DFT results

AlN(0001), with three F for every four top Al atoms, surface Al atom (bonded to 3 N; 2.0 Å below the adsorbate-free surface's top heavy atom) beside intact adsorbed acetylacetone (enol), coverage 1.00 per nm²
functional: r2SCAN+rVV10
remark: the slab has an unscreened polarization field; a bond of the surface opens
shortest bond length Al-N: 1.82 Å
longest bond length Al-N: 1.83 Å